compound; case; method; remark; result
fluorine-passivated Si(100)-2×1 surface with one fluorine atom on each dimer atom; etch step CF3(g) → CF3 (on the site's neighbour Si), with none of the surface's bonds parted (the first reaction of CF3• near the Si-Si back bond of (*Si)2(*SiF)SiF), 1.18 nm² slab model; transition-state theory on rev-vdW-DF2//r2SCAN+rVV10; "r2SCAN+rVV10 missed its lab check on barriers; another bond may react more easily; semilocal DFT tends to lower or remove radicals' barriers"; "log10 of the rate of crossing the barrier in s⁻¹ (from the gas at 1 Torr, per free site, 25 °C) -1.4; log10 of the rate of crossing the barrier in s⁻¹ (from the gas at 1 Torr, per free site, 250 °C) -0.3; log10 of the rate of crossing the barrier in s⁻¹ (from the gas at 1 Torr, per free site, 600 °C) 0.5; log10 of the rate constant of crossing the barrier in s⁻¹ (from the adsorbed state, 25 °C) 6.5; log10 of the rate constant of crossing the barrier in s⁻¹ (from the adsorbed state, 250 °C) 8.7"
NH₂/NH-terminated β-Si₃N₄(0001) (6.0 and 6.0 nm⁻², respectively); "etch step (*N)2Si(OH)2 + H3PO4(g) → (*N)Si(OH)2(OPO(OH)2)···*NH (H3PO4 adding across the Si-N back bond; once the site has reacted with 1 H2O; the site also has a dative bond to *NH2), A = 1.50 nm² per surface cell"; transition-state theory on ωB97M-V//r2SCAN+rVV10; "r2SCAN+rVV10 missed its lab check on barriers; a higher saddle may lie on the way"; "log10 of the rate of crossing the barrier in s⁻¹ (from the gas at 1 Torr, per free site, 600 °C) 4.4; log10 of the rate constant of crossing the barrier in s⁻¹ (from the adsorbed state, 25 °C) -0.2; log10 of the rate constant of crossing the barrier in s⁻¹ (from the adsorbed state, 250 °C) 5.7; log10 of the rate constant of crossing the barrier in s⁻¹ (from the adsorbed state, 600 °C) 9.0"